DFT results

- bare W(110), reaction Hf(NEtMe)4 → Hf(NEtMe)3* + NEtMe* (Hf(NEtMe)4 = tetrakis(ethylmethylamido)hafnium) at a full inhibitor layer of butylphosphonic acid (bound by BuPO3H2 → PC4H10O3* + ½ H2; 5.4 per nm²), 1.48 nm² cell, gas at 10 Pa: transition-state theory on r2SCAN+rVV10 (remark: not checked against measurements; a surface atom is drawn up, over an unknown barrier; from a constrained structure, not a true saddle; its electronic state is in doubt; the inhibitors move aside, over an unknown barrier; the top may be a constrained point on the way into the layer; with estimated vibrations) lg(A/s⁻¹) for the forward reaction of the adsorbed reactant, T = 250 °C 9.4, log10(k/s⁻¹) from the adsorbed state at 250 °C -84.2
- amorphous SiO2 with 4.1 OH per 100 Å² of surface, reaction MoOF4 → MoOF3* + F* at a full inhibitor layer of (dimethylamino)trimethylsilane (bound by SiMe3(NMe2) + H* → SiC3H9* + C2H7N; 2.8 per nm²), supercell area 1.45 nm², p_gas = 10 Pa: transition-state theory on r2SCAN+rVV10 (remark: not checked against measurements; an unconfirmed saddle; one patch of a glass that a learned potential made; the slab has a lower form; with estimated vibrations) lg(A/s⁻¹) for the forward reaction of the adsorbed reactant, T = 400 °C 10.4, log10(k/s⁻¹) from the adsorbed state at 400 °C 3.3
- amorphous Si3N4 with 4.3 NH2 and 4.3 NH per nm², reaction [C5HF6O2]* + MoCl5 → Cl* + [C5HF6O2]MoCl4 at a full inhibitor layer of hexafluoroacetylacetone (enol) (bound by Hhfac + NH2* → C5HO2F6* + NH3; 1.7 per nm²), less one molecule per cell,, 1.16 nm² cell, gas at 10 Pa: transition-state theory on r2SCAN+rVV10 (remark: not checked against measurements; a higher saddle may lie on the way; its edge-sharing tetrahedra may be unusually reactive; one patch of a glass that a learned potential made; other bonds change too; the slab has a lower form; with estimated vibrations) lg(A/s⁻¹) for the forward reaction of the adsorbed reactant, T = 400 °C 13.2, log10(k/s⁻¹) from the adsorbed state at 400 °C -2.1
- amorphous HfO2 with 6.7 OH per 100 Å² of surface, reaction [CH3O3S]* + HfCp(NMe2)3 → NMe2* + [CH3O3S]Hf(C5H5)(NMe2)2* (HfCp(NMe2)3 = (cyclopentadienyl)tris(dimethylamido)hafnium) at a full inhibitor layer of methanesulfonic acid (bound by MeSO3H + OH* → CH3SO3* + H2O; 4.2 per nm²), less one molecule per cell,, supercell area 1.19 nm², p_gas = 10 Pa: transition-state theory on r2SCAN+rVV10 (remark: not checked against measurements; from a constrained structure, not a true saddle; one patch of a glass that a learned potential made; the reference layer relaxed to a lower form; with estimated vibrations) lg(A/s⁻¹) for the forward reaction of the adsorbed reactant, T = 250 °C 8.1, log10(k/s⁻¹) from the adsorbed state at 250 °C -8.8
- bare Ru(0001) surface, reaction AcOH → C2H3O2* + H* (by C-H scission; AcOH = acetic acid), supercell area 1.01 nm², p_gas = 10 Pa: transition-state theory on r2SCAN+rVV10 (remark: this method missed its lab check on sticking probabilities) lg(A/s⁻¹) for the forward reaction of the adsorbed reactant, T = 250 °C 11.2, log10(k/s⁻¹) from the adsorbed state at 250 °C 8.8
- amorphous Al2O3 with 7.2 OH per 100 Å² of surface, reaction O-H* + Hf(NMe2)4 → O-Hf(NMe2)3* + HNMe2 (Hf(NMe2)4 = tetrakis(dimethylamido)hafnium) at a full inhibitor layer of ethanol (bound by EtOH + OH* → C2H5O* + H2O; 5.4 per nm²), less one molecule per cell,, supercell area 1.11 nm², p_gas = 10 Pa: transition-state theory on r2SCAN+rVV10 (remark: not checked against measurements; from a constrained structure, not a true saddle; one patch of a glass that a learned potential made; the slab has a lower form; with estimated vibrations) lg(A/s⁻¹) for the forward reaction of the adsorbed reactant, T = 250 °C 9.9, log10(k/s⁻¹) from the adsorbed state at 250 °C -4.1
- bare Co(0001) surface, reaction Ru(EtCp)2 → Ru(EtCp)* + EtCp* (Ru(EtCp)2 = bis(ethylcyclopentadienyl)ruthenium) at a full inhibitor layer of acetylacetone (enol) (bound by Hacac → C5H7O2* + ½ H2; 2.7 per nm²), supercell area 1.47 nm², p_gas = 10 Pa: transition-state theory on r2SCAN+rVV10 (remark: not checked against measurements; from a constrained structure, not a true saddle; with estimated vibrations) lg(A/s⁻¹) for the forward reaction of the adsorbed reactant, T = 250 °C 13.1, log10(k/s⁻¹) from the adsorbed state at 250 °C -38.0
- bare Cu(111) surface, reaction Hf(OtBu)4 → Hf(OtBu)3* + OtBu* (Hf(OtBu)4 = tetrakis(tert-butoxo)hafnium) at a full inhibitor layer of 3-hexyne (bound by hexyne → C6H9* + ½ H2; 2.7 per nm²), less one molecule per cell,, supercell area 1.48 nm², p_gas = 10 Pa: transition-state theory on r2SCAN+rVV10 (remark: not checked against measurements; the inhibitors move aside, over an unknown barrier; with estimated vibrations) lg(A/s⁻¹) for the forward reaction of the adsorbed reactant, T = 250 °C 12.7, log10(k/s⁻¹) from the adsorbed state at 250 °C -9.2